HgB2C8P8 in P-3m1 by r2SCAN+D3(BJ) (remark: without LO-TO splitting) → highest zone-center phonon 1451 cm-1
Fr2KYBr6 in Fm-3m by LDA+SOC (remark: without LO-TO splitting) → highest zone-center phonon 218 cm-1
Ba2GeSe4 in Ama2, -0.8% biaxial strain in the (001) plane by DFT (PBEsol) (remark: without LO-TO splitting) → highest zone-center phonon 272 cm-1
PtIr2Cu3 in P-6m2, +2.25% biaxial strain in the (0001) plane, other dimensions held by DFT (PBEsol) (remark: without LO-TO splitting) → highest zone-center phonon 225 cm-1
Sn3TeSe5 in R3, on the lattice of Pt3TeSe5 by rVV10 (remark: without LO-TO splitting) → highest zone-center phonon 217 cm-1
YGaAl2N4 in Pmm2, on the lattice of ScGaAl2N4 by DFT (r2SCAN) (remark: without LO-TO splitting) → highest zone-center phonon 762 cm-1
ordered In0.25Ga0.75Sb0.25As0.75 in Amm2, at 2 GPa by DFT (r2SCAN) (remark: without LO-TO splitting) → highest zone-center phonon 261 cm-1
CuAgBi in P6_3mc by DFT (PBEsol) (remark: without LO-TO splitting) → highest zone-center phonon 173 cm-1
ordered Hg0.125Zn0.875S0.75Te0.25 in P3m1, +3% biaxial strain in the (0001) plane by DFT (PBEsol) (remark: without LO-TO splitting) → highest zone-center phonon 325 cm-1
KHCl2 in I4/mcm by PET-MAD-S 1.6 (machine-learned potential) (remark: without LO-TO splitting) → highest zone-center phonon 834 cm-1
BaCaOTe in P63mc by DFT (PBEsol) (remark: without LO-TO splitting) → highest zone-center phonon 539 cm-1
GaGeAs in R-3m, on the lattice of GaGeSb by MACE-MPA-0 (machine-learned potential) (remark: without LO-TO splitting) → highest zone-center phonon 216 cm-1